We ran PET-OMat-S (machine-learned potential) on PtNi5 [Pmmm] (-3% uniaxial strain along [001], other dimensions held) and found that its strain energy per atom is 12.31 meV/atom and its uniaxial stress (tension positive) is -11.85 GPa.
When Zn2TiSnO6 [R3, rhombohedral] (+0.5% axial strain in the [0001] direction) is calculated with rigid-ion Morse (force field), the V/N is 10.6 Å3/atom.
When BaSrNb2O6 [P4/mmm] (+6.75% shear strain between [110] and [001]) is calculated with DFT (r2SCAN), the avg. NN distance r_NN is 2.184 Å, the shortest Nb–X distance (X in the first shell) is 2.034 Å and the maximum first-shell Nb–neighbour separation r_max is 2.037 Å.
When ordered PbS0.75Se0.25 [Cmmm, orthorhombic] (-1.5% isotropic strain within the (001) plane) is calculated with DFT (PBE), the V/N is 27.3 Å3/atom.